DFT results

r2SCAN+rVV10 gives UAs₂S₆ (P4₂/m) a shortest As–S bond length of 2.24 angstrom and a shortest U–S bond length of 2.60 angstrom.
r²SCAN gives Ni₂PtSi₄ (R3̄m) a shortest Ni–Si bond length of 2.28 angstrom and a shortest Ni–Pt bond length of 2.52 angstrom.
r2SCAN+rVV10 gives Sc₃SeI₄Cl₃ (P3m1) a shortest Sc–Cl bond length of 2.51 angstrom, a shortest Sc–Se bond length of 2.61 angstrom and a shortest Sc–I bond length of 2.88 angstrom.
r2SCAN+rVV10 gives C₆H₁₈I₆N₂Pb (P2₁/c) a shortest N–H bond length of 1.03 angstrom, a shortest H–C bond length of 1.09 angstrom, a shortest C–I bond length of 2.17 angstrom, a shortest H–I bond length of 2.55 angstrom and a shortest Pb–I bond length of 3.20 angstrom.
r2SCAN+U predicts that MnCrGeO₆ (P4₂nm) has a shortest Ge–O bond length of 1.88 angstrom, a shortest Mn–O bond length of 1.88 angstrom and a shortest Cr–O bond length of 1.89 angstrom.
r2SCAN+rVV10 gives Ba₂UCu₂As₄ (C2/m) a shortest Cu–As bond length of 2.46 angstrom, a shortest U–As bond length of 2.83 angstrom and a shortest Ba–As bond length of 3.30 angstrom.
r²SCAN predicts that LiPu₄Tl₅ (P4/mmm) has a shortest Li–Tl bond length of 2.94 angstrom and a shortest Pu–Tl bond length of 3.36 angstrom.
r²SCAN gives Mn₂Pd₉Sn (P4/mmm) a shortest Mn–Pd bond length of 2.75 angstrom, a minimum Pd–Pd interatomic distance of 2.75 angstrom and a shortest Pd–Sn bond length of 2.80 angstrom.
r²SCAN gives Ca₂Ni₃Pt (R3̄m) a minimum Ni–Ni interatomic distance of 2.54 angstrom, a shortest Ni–Pt bond length of 2.60 angstrom and a shortest Ca–Pt bond length of 2.98 angstrom.
r²SCAN gives Mn2FeRu (I4/mmm) a shortest Fe–Ru bond length of 2.60 angstrom and a minimum Mn–Mn interatomic distance of 2.60 angstrom.
r²SCAN gives LiAgS₄O₁₄ (P1̄) a shortest S–O bond length of 1.42 angstrom, a shortest Ag–O bond length of 2.02 angstrom and a shortest Li–O bond length of 2.07 angstrom.
r2SCAN+U gives AgNiInF₆ (P3̄1c) a shortest Ni–F bond length of 2.01 angstrom, a shortest In–F bond length of 2.09 angstrom and a shortest Ag–F bond length of 2.46 angstrom.
r2SCAN+rVV10 predicts that C₁₈H₂₂Cl₄N₁₀O₃Re₂ (C2/m) has a shortest C–H bond length of 1.07 angstrom, a shortest C–N bond length of 1.15 angstrom, a shortest Re–O bond length of 1.70 angstrom and a shortest Re–Cl bond length of 2.41 angstrom.
r²SCAN gives SrHf₇O₁₅ (P1) a shortest Hf–O bond length of 1.97 angstrom and a shortest Sr–O bond length of 2.39 angstrom.
r²SCAN gives BaCa₅Mg₆ (Cmmm) a shortest Ca–Mg bond length of 3.38 angstrom and a shortest Ba–Mg bond length of 3.56 angstrom.
r²SCAN gives Zr₄RhPt (Cmmm) a shortest Zr–Pt bond length of 2.87 angstrom and a shortest Zr–Rh bond length of 2.87 angstrom.
r²SCAN gives Ni₈Ir₂Ga (C2/m) a minimum Ni–Ni interatomic distance of 2.46 angstrom, a shortest Ni–Ir bond length of 2.48 angstrom and a shortest Ni–Ga bond length of 2.51 angstrom.
r²SCAN predicts that ScMgPd (Cmcm) has a shortest Mg–Pd bond length of 2.79 angstrom and a shortest Sc–Pd bond length of 2.81 angstrom.
r²SCAN gives Nb₄Fe₂In₅ (P2/m) a minimum Fe–Fe interatomic distance of 2.53 angstrom, a shortest Nb–Fe bond length of 2.55 angstrom, a shortest Fe–In bond length of 2.74 angstrom and a minimum In–In interatomic distance of 2.92 angstrom.
r²SCAN gives IrGaB (Cmcm) a minimum B–B interatomic distance of 2.03 angstrom, a shortest Ir–B bond length of 2.14 angstrom and a shortest Ir–Ga bond length of 2.73 angstrom.
r²SCAN gives LaNiRhSnAs (P4/nmm) a shortest Ni–As bond length of 2.40 angstrom, a shortest Ni–Sn bond length of 2.60 angstrom, a shortest Rh–Sn bond length of 2.63 angstrom and a shortest La–As bond length of 3.19 angstrom.
r²SCAN gives Zr₃Mo (P4/mmm) a shortest Zr–Mo bond length of 2.87 angstrom and a minimum Zr–Zr interatomic distance of 3.16 angstrom.
r2SCAN+rVV10 gives C₈H₈N₆O₃ (P1̄) a shortest H–N bond length of 1.03 angstrom, a shortest C–H bond length of 1.08 angstrom, a shortest O–N bond length of 1.25 angstrom, a shortest C–N bond length of 1.31 angstrom and a minimum C–C interatomic distance of 1.33 angstrom.
r²SCAN gives La₅Si₄ (P4₁2₁2) a minimum Si–Si interatomic distance of 2.44 angstrom and a shortest La–Si bond length of 3.05 angstrom.
r2SCAN+rVV10 gives C₉H₁₀HoN₃O₉ (P1̄) a minimum C–C interatomic distance of 1.38 angstrom and a shortest Ho–O bond length of 2.22 angstrom.
r²SCAN predicts that SrPd2SnSb (P4/nmm) has a shortest Pd–Sb bond length of 2.64 angstrom, a shortest Pd–Sn bond length of 2.71 angstrom and a shortest Sr–Sb bond length of 3.48 angstrom.
r²SCAN gives VMnGaC (P-3m1) a shortest Mn–C bond length of 1.98 angstrom, a shortest V–C bond length of 2.01 angstrom and a shortest Mn–Ga bond length of 2.67 angstrom.
r²SCAN gives Sr₃Mg₄Si₄ (Immm) a minimum Si–Si interatomic distance of 2.49 angstrom, a shortest Mg–Si bond length of 2.78 angstrom and a shortest Sr–Si bond length of 3.20 angstrom.
r2SCAN+U+rVV10 predicts that InCrBr4 (Cccm) has a shortest Cr–Br bond length of 2.57 angstrom and a shortest In–Br bond length of 2.84 angstrom.
r²SCAN gives Cs2TiNb6O18 (P-3m1) a shortest Nb–O bond length of 1.84 angstrom, a shortest Ti–O bond length of 1.95 angstrom and a shortest Cs–O bond length of 3.30 angstrom.
r²SCAN predicts that Fe₂Pt₉Zn (P4/mmm) has a shortest Fe–Pt bond length of 2.72 angstrom, a minimum Pt–Pt interatomic distance of 2.74 angstrom and a shortest Pt–Zn bond length of 2.75 angstrom.
r²SCAN predicts that Li₂Ba₃PaO₆ (P3̄m1) has a shortest Li–O bond length of 1.87 angstrom, a shortest Pa–O bond length of 2.17 angstrom and a shortest Ba–O bond length of 2.86 angstrom.